DFT results

formula  space group  case  theory  remark  result
orthorhombic ordered Sn0.5Ge0.5Se  Pmc21  two-dimensional crystal, 1 ML  rev-vdW-DF2  doubtful  ionization energy 4.88 eV
cubic Mo-Ir-Rh-Ni compound Mo12IrRhNi2  Fm-3  -  r2SCAN  doubtful: it includes the strain energy of another functional's geometry  excess enthalpy over a mechanical mixture of Pm-3 Mo6IrNi and Pm-3 Mo6RhNi -0.588 meV atom⁻¹